According to optB88-vdW//rev-vdW-DF2, the reaction CH3OH* → CH3* + OH* on Ru(10-15) precovered with 1.2 dmpd per nm² (1.69 nm² cell, dmpd: 2,4-dimethylpentadienyl) (remark: the same calculation in rev-vdW-DF2 missed its lab check on clean surfaces' barriers) has an activation energy from the adsorbed reactant of 1.37 eV, an activation barrier for the back reaction starting from separately adsorbed products of 2.62 eV and a transition-state level on the energy profile, with the gas-phase reactant as zero of 0.38 eV.
According to RPBE//rev-vdW-DF2, the ligand dissociation step Al(N(CH3)2)2L* → Al(N(CH3)2)L* + N(CH3)2* (L = N,N'-dimethylacetamidinate) on Al/Ru-terminated RuAl(110) (Me-amd: N,N'-dimethylacetamidinate) (remark: the reactant is unbound in this method, so this means little) has an activation energy from the adsorbed reactant of 0.51 eV.
At the r2SCAN+rVV10//rev-vdW-DF2 level, the reaction CH3OH* → CH3O* + H* on Ir(211) precovered with 1.6 acac per nm² (1.82 nm² cell, acac: acetylacetonate) (remark: the same calculation in rev-vdW-DF2 missed its lab check on clean surfaces' barriers; the layer has a lower arrangement that the search missed; the barrier may be too high, as the path starts above the reactants' lowest state; the search may have missed a lower arrangement of the layer) shows an activation energy from the adsorbed reactant of 0.99 eV and an activation barrier for the back reaction starting from separately adsorbed products of 1.55 eV.
According to rev-vdW-DF2, the reaction Rh(Me-amd)(CO)2* → Rh(Me-amd)(CO)* + CO* on Rh(111) precovered with 5.7 NH per nm² (1.57 nm² cell, Me-amd: N,N'-dimethylacetamidinate) (remark: this method missed its lab check on clean surfaces' barriers) has an activation energy from the adsorbed reactant of 0.26 eV, a transition-state level on the energy profile, with the gas-phase reactant as zero of -2.10 eV and a change in transition-state energy from the clean surface, with both energies relative to the gas of 1.27 eV.